{"formula": "aqueous cleavage of the Ga-O bond of [Ga(OH)3-OSi(OH)3]⁻ (a cluster model of a silicate of Ga) by F⁻", "case": "3 further explicit waters, etchant at 1 mol/L, a path on which the metal first binds the new group", "xc": "ωB97M-V/SMD//B3LYP-D4", "remark": "this method missed its lab check; continuum solvation is poor at so high a charge; includes the metal's uptake of water; the metal may hold too few waters; forms with a further bridge, which can be much lower, were left out", "product complex (PC) electronic energy relative to infinitely separated reactants [kJ/mol]": -40.3}
{"formula": "amorphous In-Ga-Zn-O (In:Ga:Zn = 1:3:6)", "case": "Ga atom (bonded to 4 O; 2.75 Å from the defect) at interstitial H (charge +1; as a hydroxyl; nearest metals Ga at 2.4 Å, Zn at 2.6 Å, Zn at 2.6 Å, Ga at 2.8 Å and Zn at 3.1 Å)", "xc": "LAK on r²SCAN geometries", "remark": "such values missed their lab check; a learned potential made the glass; the sign means little, as η is near 1", "C_Q(⁷¹Ga) [MHz]": 18.9}
{"formula": "β-Si3N4(10-10) terminated by 4.5 NH2 and 4.5 NH per nm², after substitution of 3.0 NH2 per nm² by Br", "case": "reaction NH2(surface) + 1/2 Br2(g) → Br(surface) + 1/2 N2(g) + H2(g), 1.32 nm² cell", "xc": "rev-vdW-DF2//r²SCAN+rVV10", "remark": "not checked against measurements", "cumulative average reaction energy up to this coverage, starting from zero [eV]": 0.33}
{"formula": "ordered Ga0.5Al0.5Sb", "sg": "P-4m2", "case": "Ru incorporated on the Ga sublattice, an ordered alloy", "xc": "DD-RSH-CAM", "remark": "spin-orbit coupling matters here, and is left out; less sure for a partly filled d or f shell", "trap level E_t − E_v (+/0) [eV]": 0.37, "trap depth E_c − E_t (+/0) [eV]": 0.79, "trap level E_t − E_v (0/−) [eV]": 0.64, "trap depth E_c − E_t (0/−) [eV]": 0.52}
{"formula": "AlN", "sg": "P6_3mc", "case": "N-site C at a full basal ⟨a⟩ screw dislocation, Burgers vector 1/3⟨11-20⟩, line along ⟨11-20⟩, core structure: shuffle set, in the middle of a six-membered ring, one defect per 12.4 Å of line", "xc": "HSE06 on r²SCAN geometries", "remark": "the same calculation in r2SCAN missed its lab check in Si", "defect–dislocation binding energy for q = -1, positive for attraction [eV]": 0.76, "defect–dislocation binding energy for q = 0, positive for attraction [eV]": 1.42}
{"formula": "the reaction Rh(MeCp)(chd)* → Rh(cyclo[CH2CHCHCHCHCH])(MeCp)* + H* on Rh(111) precovered with 7.6 O per nm²", "case": "1.57 nm² cell, chd: 1,3-cyclohexadiene", "xc": "harmonic transition-state theory on r²SCAN+rVV10//rev-vdW-DF2", "remark": "the same calculation in rev-vdW-DF2 missed its lab check on clean surfaces' barriers; the layer has a lower arrangement that the search missed; the layer rearranges into a higher form than its reference, and a lower one may exist; the search may have missed a lower arrangement of the layer; any barrier to entering the layer is left out; the slab's lower magnetic state isn't used; may be too fast, as any rise to the separated fragments isn't counted", "log10(reaction probability per collision from the gas) at 300 °C, site blocking by the layer ignored": 0.0}
{"formula": "amorphous Ga2O3", "case": "O atom (bonded to 3 Ga; 3.19 Å from the defect) at an O vacancy with one H 2.3 Å away (charge -1; as H on metal; the missing O was bonded to 3 Ga; the metals nearest to the vacant site are Ga at 1.0 Å, Ga at 1.7 Å, Ga at 3.0 Å, Ga at 3.5 Å and Ga at 3.6 Å)", "xc": "HSE06 on r²SCAN geometries", "remark": "such values missed their lab check; a learned potential made the glass; metals trap two of the electrons; includes a lasting rearrangement of the glass", "NQCC C_Q for ¹⁷O [MHz]": 6.22}
{"formula": "amorphous Al2O3 with 7.2 OH per nm²", "case": "O atom (bonded to C and Si, and to Al of the surface) of intact adsorbed Si(OEt)4, coverage 0.45 per nm²", "xc": "r²SCAN ΔSCF on r²SCAN+rVV10 geometries", "remark": "its lab check passed, but had no case like this; one small patch, and a learned potential made the glass; the surface is metastable, as it has a lower form", "E_B(O 1s) (adsorbate-free surface E_vac = 0, calibrated to one experimental line) [eV]": 538.61, "XPS chemical shift of O 1s from the substrate component [eV]": 2.58, "initial-state contribution to the substrate-referenced oxygen 1s binding-energy shift [eV]": 2.25, "ΔBE_final(O 1s) vs. substrate peak [eV]": 0.33}
{"formula": "a Si dangling bond (backed by two Si and one Ge) with B in place of the Si near the interface of HfO2/SiO2 on Si0.75Ge0.25(001) strained to Si", "case": "0.5 Å into the Si0.75Ge0.25 from interface 1, the upper (001) face of Si0.75Ge0.25 against SiO2", "xc": "HISS", "remark": "one site in one model; shallow levels aren't counted", "q(E_F = E_VBM), Si0.75Ge0.25 [e]": 0.00, "q(E_F = E_CBM), Si0.75Ge0.25 [e]": -1}
{"formula": "initially bare tetragonal SrTiO3(001), SrO-ended, after replacing 14.9 O per nm² by S", "case": "1.21 nm² cell", "xc": "r²SCAN+rVV10", "remark": "a rebuilt layer, which a real surface needn't reach; the slab may be too thin", "mean Bader charge before modification of surface Sr bonded to 1 S of the added atoms [e]": 1.62, "mean Bader charge of surface Sr bonded to 1 added S, after modification [e]": 1.59, "average initial length of the Sr–O back bonds left unbroken by the modification, for surface Sr atoms that bond to 1 added S [Å]": 2.729, "average length of the unbroken Sr–O back bonds after surface modification, for surface Sr atoms with 1 added S attached [Å]": 2.696}
{"formula": "amorphous In-Ga-Zn oxide (In:Ga:Zn = 2:1:1)", "case": "O atom (bonded to 1 In, 1 Ga and 1 Zn; 3.14 Å from the defect) at interstitial H (charge -1; as H on metal; nearest metals In at 1.8 Å, In at 2.7 Å, Zn at 2.8 Å, Zn at 2.9 Å and Zn at 3.5 Å)", "xc": "r2SCAN meta-GGA", "remark": "such values missed their lab check; a learned potential made the glass; usually not the lowest form at this charge; the sign means little, as η is near 1", "NQCC C_Q for ¹⁷O [MHz]": -5.13, "asymmetry parameter η of the electric field gradient tensor": 0.94}
{"formula": "Al(CH3)2Cl* → Al(CH3)2* + Cl* on Al/Ni-terminated NiAl(110) with 7.5 preadsorbed CH3 per nm²", "case": "0.94 nm² cell", "xc": "harmonic transition-state theory on RPBE//rev-vdW-DF2", "remark": "the layer has a lower arrangement that the search missed; the barrier may be far too high, as the path may not begin at the reactant's lowest pose; the layer rearranges into a higher form than its reference, and a lower one may exist; any barrier to entering the layer is left out", "log10(reaction probability per collision from the gas) at 300 °C, site blocking by the layer ignored": -24.3}
{"formula": "one rhenium atom on an unsupported 1T-PtSe2 monolayer with two selenium vacancies, one on each side, at the closest possible distance", "xc": "RPBE on r²SCAN+rVV10 geometries", "remark": "not checked against measurements; may not be converged; a trap on the path costs more to leave", "permeation barrier across the sheet, referenced to the landing site [eV]": 0.59}
{"formula": "Si2H6 adsorbed on Ru/Si-terminated CsCl-type RuSi(110) precovered with 7.2 Cl per nm²", "case": "0.97 nm² cell", "xc": "RPBE//rev-vdW-DF2", "remark": "the same calculation in rev-vdW-DF2 missed its lab check on clean surfaces; the surface itself rearranges; the layer rearranges into a higher form than its reference, and a lower one may exist", "adsorption energy (negative values indicate binding) [eV]": -0.35}
{"formula": "4H-SiC", "case": "C–Mg defect pair (C_{Si}–Mg_{Si}), 4H polytype, charge +1, spin 3/2, on the hexagonal site of Si and the quasi-cubic site of Si, about Cs symmetry, nucleus: Si with 4 C at 1.85 to 1.89 Å, 4.48 Å from the atom with the most spin, mean of 2 alike", "xc": "HSE06 hybrid DFT", "remark": "the isotropic part lacks core polarization", "²⁹Si isotropic hyperfine coupling constant [MHz]": 10.1, "anisotropic HF interaction constant b for ²⁹Si (defined by A∥ = a + 2b) [MHz]": -0.64}
{"formula": "HfN", "sg": "Fm-3m", "case": "in tension along [110], other stresses relaxed", "xc": "r2SCAN meta-GGA", "volumetric strain at a tensile strain of 15% [%]": 7.3, "volumetric strain at a tensile strain of 17.5% [%]": 8.7}